rhombohedral B6P (R-3m) was studied in DFT-r2SCAN, where its pressure coefficient of the highest zone-center phonon frequency equals 6.24 cm⁻¹ per GPa, its Gruneisen parameter of the highest-frequency Gamma-point phonon equals 1.21, its dω/dP of the highest Raman-active mode equals 6.24 cm⁻¹ per GPa, its γ_min for Γ-point modes with ω > 50 cm⁻¹ equals -0.09, its bulk modulus under hydrostatic pressure equals 207 GPa and its maximum phonon frequency ω_max at the Gamma point (no NAC) equals 1061 cm^-1. Ti2CS MAX phase was studied in DFT-r2SCAN, where its pressure coefficient of the highest zone-center phonon frequency equals 4.79 cm⁻¹ per GPa, its Gruneisen parameter of the highest-frequency Gamma-point phonon equals 1.49, its dω/dP of the highest Raman-active mode equals 2.84 cm⁻¹ per GPa, its γ_min for Γ-point modes with ω > 50 cm⁻¹ equals 1.03, its bulk modulus under hydrostatic pressure equals 188 GPa and its maximum phonon frequency ω_max at the Gamma point (no NAC) equals 606 cm^-1. Within DFT-r2SCAN, Ta3GaC2 (P63/mmc) is found to have a pressure coefficient of the highest zone-center phonon frequency of 3.62 cm⁻¹ per GPa, a Gruneisen parameter of the highest-frequency Gamma-point phonon of 1.26, a dω/dP of the highest Raman-active mode of 3.63 cm⁻¹ per GPa, a γ_min for Γ-point modes with ω > 50 cm⁻¹ of 1.11, a bulk modulus under hydrostatic pressure of 243 GPa and a maximum phonon frequency ω_max at the Gamma point (no NAC) of 695 cm^-1.